DFT results

When PbCsBr<sub>3</sub> in I4/mcm is calculated with HSE06@PBE, the calculated E<sub>gap</sub> is 2.5 eV.
When a substitutional palladium impurity at the nickel site in Ni<sub>6</sub>FeMn in Fm-3m (1 in 24) is calculated with GGA-PBEsol, the a-axis lattice constant is 7.035 Å, the average distance from the dopant site to its 12 nearest neighbors is 2.532 Å and the relative variation of the volume per atom is 1.481 %.